## In3GaAl4Sb8 [Pm, monoclinic], neutral O interstitial defect (O_i), 32-atom host supercell, chemical potentials taken from the elemental phases
DFT (LDA) results
remark: doubtful: it includes the strain energy of another functional's geometry
formation energy E_f: -2.43 eV

## ZrIr2Zn [Fm-3m], neutral Ir vacancy, 32-atom cell, from the pure elements
DFT (PBEsol) results
formation energy E_f: 1.39 eV

## AuAsTe [Pnma], neutral Te vacancy, 24-atom cell, from the pure elements
MACE-MPA-0 (machine-learned potential) results
formation energy E_f: 1.13 eV

## TaSn2 [I4/mcm, tetragonal], neutral antisite Sn on the Ta sublattice (Sn_Ta), 24-atom cell, Sn-rich growth conditions
PET-MAD-S 1.6 (machine-learned potential) results
formation energy E_f: 0.69 eV